Formula, Case, Functional, Remark, Result
Al2O3/GaN(0001) stack, "Ga atom (bonded to 1 O at 1.91 Å, 2 N at 1.92 to 1.93 Å and 1 F at 1.95 Å; bonded to the added F; 0.6 Å into the GaN from the interface at the Ga face (0001) of GaN) at an N vacancy with added F (charge 0; 0.4 Å into the GaN from the interface at the Ga face (0001) of GaN) in a stack", PBEsol ΔSCF on HSE06 geometries, atoms' shifts narrowly missed their lab check; one small model of the interface; the glass has partly ordered, "Ga 2p core-level shift relative to the mean binding energy inside defect-free GaN 0.98 eV; gallium 2p chemical shift excluding final-state screening, referred to the average photoemission line inside the GaN without the defect 0.68 eV; Ga 2p CLS, final-state term (zero at the mean line inside defect-free GaN) 0.30 eV"
non-crystalline In–Ga–Zn oxide with [In]:[Ga]:[Zn] = 1:3:2, "Ga atom (neighbours O at 1.83, 1.85, 1.86 and 1.87 Å; nearest metal Ga at 2.81 Å; 2.18 Å from the defect) at an O vacancy (charge +2; the missing O was bonded to 2 Ga and 1 Zn; nearest metals Ga at 2.0 Å, Zn at 2.2 Å, Ga at 2.2 Å, Ga at 2.9 Å and Ga at 2.9 Å)", r2SCAN ΔSCF, "not checked against measurements; a learned potential made the glass; without the cell's charged background, about 0.2 eV higher per unit of positive charge", "E_B(Ga 2p) − ⟨E_B(Ga 2p, defect-free film)⟩ 0.38 eV"
gallium phosphide GaP, "silicon substitutional on gallium paired with a phosphorus vacancy defect, charge 0, atom: Ga with 3 P at 2.40 to 2.55 Å and 1 Ga at 2.77 Å, 1.9 Å from the defect", r2SCAN ΔSCF, "such values missed their lab check, which had only other elements; one k-point can split like atoms by about 0.3 eV", ΔBE(Ga 2p) vs. defect-free bulk -0.33 eV; initial-state Ga 2p binding-energy shift with respect to the pristine crystal -0.18 eV; final-state contribution to the Ga 2p core-level shift relative to the perfect crystal -0.15 eV
amorphous SiO2 on amorphous InGaZnO4, Ga atom (bonded to 4 O at 1.81 to 2.05 Å and 1 Cl at 2.39 Å; bonded to the added Cl; 2.4 Å into the amorphous InGaZnO4 from the interface) at an O vacancy with added Cl (charge +1; 3.3 Å into the amorphous InGaZnO4 from the interface) in a stack, PBEsol ΔSCF on HSE06 geometries, atoms' shifts narrowly missed their lab check; one small model of the interface; includes a wider rearrangement of the stack, change in the same atom's Ga 2p binding energy on introducing the defect 0.52 eV; initial-state component of the Ga 2p CLS vs. the same atom in the defect-free cell 0.62 eV; final-state relaxation contribution to the Ga 2p BE shift vs. the same atom with no defect -0.10 eV
"gallium zinc oxide (amorphous, 2 Ga per 1 Zn)", "Ga atom (neighbours O at 1.86, 1.88 and 1.94 Å; H at 1.56 Å; nearest metal Ga at 3.13 Å; 1.56 Å from the defect) at an O vacancy holding one H (charge -1; as H on metal; the missing O was bonded to 3 Ga; nearest metals Ga at 1.5 Å, Ga at 1.7 Å, Ga at 2.1 Å, Zn at 3.6 Å and Ga at 3.6 Å)", LAK ΔSCF on r2SCAN geometries, "not checked against measurements; a learned potential made the glass; metals trap two of the electrons; without the cell's charged background, about 0.2 eV higher per unit of positive charge", "E_B(Ga 2p) − ⟨E_B(Ga 2p, defect-free film)⟩ -0.15 eV"
4H-SiC, "fluorine substitutional on carbon paired with a gallium substitutional on silicon, 4H polytype, charge 0, on the Si site with 4 C at 1.89 to 1.90 Å and the C site with 4 Si at 1.89 Å, atom: Ga with 3 C at 1.94 to 1.95 Å and 1 F at 2.07 Å, part of the defect", HSE06 ΔSCF on r2SCAN geometries, "such values missed their lab check, which had only other elements", Ga 2p XPS chemical shift vs. Ga on the Si site (q = -1) 1.29 eV
non-crystalline In–Ga–Zn oxide with [In]:[Ga]:[Zn] = 5:1:3, "Ga atom (neighbours O at 1.79, 1.83, 1.83 and 1.87 Å; nearest metal Zn at 3.07 Å), no defects, quench #5", LAK ΔSCF on r2SCAN geometries, not checked against measurements; a learned potential made the glass, "E_B(Ga 2p) − ⟨E_B(Ga 2p, defect-free film)⟩ -0.42 eV"
Ga2O3 with an amorphous structure, "Ga atom (with a share of the trapped electrons; neighbours O at 1.93, 1.99, 2.00 and 2.01 Å; nearest metal Ga at 2.54 Å; 2.54 Å from the defect) at interstitial H (charge -1; as a hydroxyl; nearest metals Ga at 2.4 Å, Ga at 2.5 Å, Ga at 2.7 Å, Ga at 2.7 Å and Ga at 2.8 Å)", LAK ΔSCF on r2SCAN geometries, "not checked against measurements; a learned potential made the glass; metals trap two of the electrons; without the cell's charged background, about 0.2 eV higher per unit of positive charge", "E_B(Ga 2p) − ⟨E_B(Ga 2p, defect-free film)⟩ -0.50 eV"
gallium arsenide GaAs, "tellurium substitutional on arsenic paired with a gallium vacancy defect, charge -2, atom: Ga with 3 As at 2.44 to 2.45 Å and 1 Te at 2.63 Å, 2.6 Å from the defect", r2SCAN ΔSCF, "such values missed their lab check, which had only other elements; one k-point can split like atoms by about 0.3 eV", ΔBE(Ga 2p) vs. defect-free bulk -0.31 eV; initial-state Ga 2p binding-energy shift with respect to the pristine crystal -0.29 eV; final-state contribution to the Ga 2p core-level shift relative to the perfect crystal -0.02 eV
amorphous Al2O3 film on amorphous InGaZnO4, Ga atom (bonded to 1 H at 1.70 Å and 4 O at 1.88 to 1.95 Å; bonded to the added H; 0.8 Å into the amorphous InGaZnO4 from the interface) at an O vacancy with added 2 H (charge +2; 1.7 Å into the amorphous InGaZnO4 from the interface) in a stack, HSE06 ΔSCF, atoms' shifts narrowly missed their lab check; one small model of the interface, Ga 2p XPS peak shift toward higher binding energy from the average position inside the amorphous InGaZnO4 before the defect is introduced 0.53 eV
non-crystalline In–Ga–Zn oxide with [In]:[Ga]:[Zn] = 3:1:1, "Ga atom (neighbours O at 1.87, 1.96, 2.03 and 2.04 Å; H at 1.58 Å; nearest metal Zn at 2.93 Å; 1.58 Å from the defect) at an O vacancy holding two H (charge +2; as one H on metal and a hydroxyl; the missing O was bonded to 1 In and 2 Ga; nearest metals Ga at 1.9 Å, Ga at 2.2 Å, In at 2.8 Å, In at 3.4 Å and In at 3.5 Å)", r2SCAN ΔSCF, "not checked against measurements; a learned potential made the glass; without the cell's charged background, about 0.2 eV higher per unit of positive charge", "E_B(Ga 2p) − ⟨E_B(Ga 2p, defect-free film)⟩ -0.28 eV"
amorphous In-Ga oxide (In:Ga = 1:5), "Ga atom (neighbours O at 1.91, 1.96, 1.98 and 2.05 Å; H at 1.58 Å; nearest metal Ga at 2.91 Å; 1.58 Å from the defect) at an O vacancy with one H 2.2 Å away (charge -1; as H on metal; the missing O was bonded to 3 Ga; the metals nearest to the vacant site are Ga at 1.5 Å, Ga at 1.6 Å, Ga at 2.2 Å, In at 3.2 Å and Ga at 3.4 Å)", r2SCAN ΔSCF, "not checked against measurements; a learned potential made the glass; metals trap two of the electrons, and in HSE06 such forms are almost never as stable as charge +1; without the cell's charged background, about 0.2 eV higher per unit of positive charge", "E_B(Ga 2p) − ⟨E_B(Ga 2p, defect-free film)⟩ -0.27 eV"
polar-oriented Al0.25Ga0.75N with Si3N4 overlayers, Ga atom (bonded to 3 N at 1.95 to 2.07 Å and 1 Si at 2.40 Å; 1.8 Å from the defect's centre; 0.6 Å into the Al0.25Ga0.75N from the interface at the metal face (0001) of Al0.25Ga0.75N) at an N vacancy (charge -1; 1.2 Å into the amorphous Si3N4 from the interface at the metal face (0001) of Al0.25Ga0.75N) in a stack, PBEsol ΔSCF on HSE06 geometries, atoms' shifts narrowly missed their lab check; one small model of the interface, change in the same atom's Ga 2p binding energy on introducing the defect -0.46 eV; initial-state component of the Ga 2p CLS vs. the same atom in the defect-free cell -0.13 eV; final-state relaxation contribution to the Ga 2p BE shift vs. the same atom with no defect -0.33 eV
amorphous HfO2 film on amorphous InGaZnO4, Ga atom (bonded to 5 O at 1.88 to 2.05 Å; 2.4 Å from the defect's centre; 2.6 Å into the amorphous InGaZnO4 from the interface) at an O vacancy (charge +2; 0.9 Å into the amorphous InGaZnO4 from the interface) in a stack, PBEsol ΔSCF on HSE06 geometries, atoms' shifts narrowly missed their lab check; one small model of the interface; includes a wider rearrangement of the stack, "Ga 2p XPS peak shift toward higher binding energy from the average position inside the amorphous InGaZnO4 before the defect is introduced 0.35 eV; initial-state contribution to the Ga 2p core-level shift relative to the mean line position inside defect-free amorphous InGaZnO4 0.34 eV; final-state term in ΔE_B(Ga 2p), taking the interior mean of the defect-free amorphous InGaZnO4 as zero 0.01 eV"
"indium gallium oxide (amorphous, 1 In per 1 Ga)", "Ga atom (neighbours O at 1.82, 1.83, 1.86 and 1.88 Å; nearest metal Ga at 2.78 Å), no defects, quench #7", LAK ΔSCF on r2SCAN geometries, not checked against measurements; a learned potential made the glass, "E_B(Ga 2p) − ⟨E_B(Ga 2p, defect-free film)⟩ -0.06 eV"
Al0.25Ga0.75N/GaN(0001) with the Al0.25Ga0.75N coherently strained to the substrate, Ga atom (bonded to 3 N at 1.93 to 1.94 Å; 2.0 Å from the defect's centre; 6.2 Å into the GaN from the interface at the Ga face (0001) of GaN) at an N vacancy (charge +1; 6.2 Å into the GaN from the interface at the N face (000-1) of GaN) in a stack, HSE06 ΔSCF, atoms' shifts narrowly missed their lab check; one small model of the interface; the alloy is an ordered stand-in, change in the same atom's Ga 2p binding energy on introducing the defect 0.61 eV
non-crystalline In–Ga–Zn oxide with [In]:[Ga]:[Zn] = 1:1:2, "Ga atom (with a share of the trapped electrons; neighbours O at 1.85, 1.90 and 1.92 Å; nearest metal Zn at 2.57 Å; 1.43 Å from the defect) at an O vacancy (charge 0; the missing O was bonded to 1 Ga and 3 Zn; nearest metals Ga at 1.4 Å, Zn at 1.7 Å, Zn at 1.7 Å, Zn at 2.3 Å and Zn at 3.3 Å)", LAK ΔSCF on r2SCAN geometries, not checked against measurements; a learned potential made the glass, "E_B(Ga 2p) − ⟨E_B(Ga 2p, defect-free film)⟩ -0.37 eV"
non-crystalline In–Ga–Zn oxide with [In]:[Ga]:[Zn] = 3:2:1, "Ga atom (with a share of the trapped electrons; neighbours O at 1.85, 1.89 and 2.02 Å; nearest metal In at 2.63 Å; 1.53 Å from the defect) at an O vacancy (charge 0; the missing O was bonded to 1 In and 2 Ga; nearest metals Ga at 1.5 Å, In at 1.9 Å, Ga at 2.2 Å, Ga at 3.4 Å and Ga at 3.5 Å)", LAK ΔSCF on r2SCAN geometries, not checked against measurements; a learned potential made the glass, "E_B(Ga 2p) − ⟨E_B(Ga 2p, defect-free film)⟩ -0.64 eV"
Ge, "substitutional gallium paired with substitutional sulfur, at the measured lattice, charge +1, atom: Ga with 3 Ge at 2.42 Å and 1 S at 2.60 Å, part of the defect", HSE06 ΔSCF on r2SCAN geometries, "such values missed their lab check, which had only other elements; one k-point can split like atoms by about 0.3 eV", Ga 2p XPS chemical shift vs. Ga on the Ge site (q = -1) 1.07 eV
non-crystalline In–Ga–Zn oxide with [In]:[Ga]:[Zn] = 2:1:2, metal with a share of the trapped electrons at an O vacancy holding one H (charge -1; with two electrons trapped on metals), LAK ΔSCF on r2SCAN geometries, "not checked against measurements; a learned potential made the glass; without the cell's charged background, about 0.2 eV higher per unit of positive charge; most sites may ionize in a larger cell; some sites aren't minima in HSE06; some sites include a lasting rearrangement of the glass; most sites are probably less stable than at charge +1", "ΔE_B(Ga 2p) relative to the Ga average in the defect-free film (mean of 8 sites where the atom is Ga) -0.52 eV; minimum Ga 2p core-level binding-energy shift over 8 Ga sites (relative to the Ga mean in the defect-free film) -0.76 eV; Ga 2p chemical shift with respect to the average Ga 2p binding energy in the defect-free film, highest of 8 sites where that atom is gallium -0.35 eV; ΔE_B(In 3d) relative to the In average in the defect-free film (mean of 28 sites where the atom is In) -0.33 eV; minimum In 3d core-level binding-energy shift over 28 In sites (relative to the In mean in the defect-free film) -0.84 eV; In 3d chemical shift with respect to the average In 3d binding energy in the defect-free film, highest of 28 sites where that atom is indium 0.04 eV"
Al2SiO5/GaN(0001) stack, Ga atom (bonded to 3 N at 1.87 to 1.89 Å; 0.0 Å from the defect's centre; 1.2 Å into the GaN from the interface at the Ga face (0001) of GaN) at a Ga dangling bond (backed by three N) (charge +1; 1.2 Å into the GaN from the interface at the Ga face (0001) of GaN) in a stack, PBEsol ΔSCF on HSE06 geometries, atoms' shifts narrowly missed their lab check; one small model of the interface, "Ga 2p core-level shift relative to the mean binding energy inside defect-free GaN 1.38 eV; gallium 2p chemical shift excluding final-state screening, referred to the average photoemission line inside the GaN without the defect 1.38 eV; Ga 2p CLS, final-state term (zero at the mean line inside defect-free GaN) 0.00 eV"
polar-oriented GaN with Si3N4 overlayers, Ga atom (bonded to 3 N at 1.94 to 1.97 Å; 1.9 Å from the defect's centre; 4.0 Å into the GaN from the interface at the N face (000-1) of GaN) at an N vacancy (charge +1; 3.3 Å into the GaN from the interface at the N face (000-1) of GaN) in a stack, PBEsol ΔSCF on HSE06 geometries, atoms' shifts narrowly missed their lab check; one small model of the interface, change in the same atom's Ga 2p binding energy on introducing the defect 0.31 eV; initial-state component of the Ga 2p CLS vs. the same atom in the defect-free cell 0.72 eV; final-state relaxation contribution to the Ga 2p BE shift vs. the same atom with no defect -0.41 eV
amorphous In-Ga oxide (In:Ga = 1:2), "Ga atom (with a share of the trapped electrons; neighbours O at 1.90, 1.93 and 1.94 Å; nearest metal Ga at 2.62 Å; 1.71 Å from the defect) at an O vacancy with one H 2.3 Å away (charge -1; as H on metal; the missing O was bonded to 1 In and 3 Ga; the metals nearest to the vacant site are Ga at 1.6 Å, Ga at 1.7 Å, Ga at 2.3 Å, In at 2.7 Å and Ga at 3.3 Å)", LAK ΔSCF on r2SCAN geometries, "not checked against measurements; a learned potential made the glass; metals trap two of the electrons, and in HSE06 such forms are almost never as stable as charge +1; without the cell's charged background, about 0.2 eV higher per unit of positive charge", "E_B(Ga 2p) − ⟨E_B(Ga 2p, defect-free film)⟩ -0.23 eV"
non-crystalline In–Ga–Zn oxide with [In]:[Ga]:[Zn] = 2:1:1, "Ga atom (neighbours O at 1.80, 1.85, 1.89 and 1.93 Å; nearest metal In at 2.92 Å; 1.67 Å from the defect) at an O vacancy (charge +2; the missing O was bonded to 1 In and 2 Ga; nearest metals Ga at 1.7 Å, Ga at 2.2 Å, In at 2.3 Å, Zn at 3.1 Å and In at 3.3 Å)", r2SCAN ΔSCF, "not checked against measurements; a learned potential made the glass; includes a lasting rearrangement of the glass; without the cell's charged background, about 0.2 eV higher per unit of positive charge", "E_B(Ga 2p) − ⟨E_B(Ga 2p, defect-free film)⟩ 0.28 eV"